Calculated properties

second transition state in the aqueous cleavage of the Si-F bond of Si(OH)3-F by OH⁻, 6 further explicit waters, etchant at 1 mol/L, associative path; at this point: Si-F breaks
functional: ωB97M-V/SMD//B3LYP-D4
Si-F Wiberg bond order (bond to the leaving group): 0.19
intrinsic atomic orbital charge on the central Si: 1.91 e
intrinsic atomic orbital charge on the leaving F: -0.73 e